IrAl6Ge2 (No. 189) by r²SCAN → computed band gap with spin-orbit coupling 0.00 eV
GaSn2Bi (No. 160) by HSE06 → computed band gap with spin-orbit coupling 0.00 eV
Th (Im-3m) by r²SCAN → computed band gap with spin-orbit coupling 0.00 eV; vs experimental value: Th (phase not stated): band gap = 0 eV (a metal, no gap)
Pt3Cd2Ga (No. 166) by r²SCAN → computed band gap with spin-orbit coupling 0.00 eV
Cs4CaGe3Br12 (No. 229) by HSE06 → computed band gap with spin-orbit coupling 2.01 eV
Mg2Pd3Sb2 (No. 160) by r²SCAN → computed band gap with spin-orbit coupling 0.00 eV
Hf2ZrNb (No. 123) by r²SCAN → computed band gap with spin-orbit coupling 0.00 eV
Ag4AuSb (No. 6) by r²SCAN → computed band gap with spin-orbit coupling 0.00 eV
ZrIr2Si2 (No. 129) by r²SCAN → computed band gap with spin-orbit coupling 0.00 eV
Sn2SbTe (No. 166) by r2SCAN+rVV10 → computed band gap with spin-orbit coupling 0.00 eV
HfTiPd2Cu2In2 (No. 115) by r²SCAN → computed band gap with spin-orbit coupling 0.00 eV
La5Co2Sn (No. 140) by r²SCAN → computed band gap with spin-orbit coupling 0.00 eV
Sr2InBi4 (I4/mmm) by r2SCAN+rVV10 → computed band gap with spin-orbit coupling 0.00 eV
Hf5Sn2 (No. 63) by r²SCAN → computed band gap with spin-orbit coupling 0.00 eV
Ba5Pt2 (No. 15) by r²SCAN → computed band gap with spin-orbit coupling 0.00 eV
Pd2Pt3In (No. 70) by r²SCAN → computed band gap with spin-orbit coupling 0.00 eV
MnIr2Al3 (No. 123) by r²SCAN → computed band gap with spin-orbit coupling 0.00 eV
Pd2Pt3Cu2 (C2/m) by r²SCAN → computed band gap with spin-orbit coupling 0.00 eV
Sr3Ni4Sn4 (No. 217) by r²SCAN → computed band gap with spin-orbit coupling 0.00 eV
Sr2PtAuN (No. 123) by HSE06 → computed band gap with spin-orbit coupling 0.00 eV
Tl4Sm3DyS8 (No. 166) by HSE06 (remark: 4f levels left out) → computed band gap with spin-orbit coupling 2.13 eV
Sr2Rh3Bi4 (No. 69) by r2SCAN+rVV10 → computed band gap with spin-orbit coupling 0.00 eV
Cr2IrB2 (No. 58) by r²SCAN → computed band gap with spin-orbit coupling 0.00 eV
HfNi15Sb4 (No. 123) by r²SCAN → computed band gap with spin-orbit coupling 0.00 eV